Computed values

According to hybrid DFT (HSE06), TaVSi (100) (No. 129) (8.8 Å film) has a workfunction of 4.30 eV.
At the r2SCAN+rVV10 level, HfTiMnRh (110) (No. 99) (10.9 Å film) (remark: doubtful) shows a workfunction of 4.31 eV.